Task: estimate the PBE+D3(BJ) result for W2S3Se (space group Cm) (remark: doubtful).
Answer: electron effective mass 0.52 m_e